When BaScSiF (space group P4/nmm) (-1.5% biaxial strain in the (100) plane) is calculated with GW (G₀W₀@r²SCAN), the calculated band gap is 1.7 eV.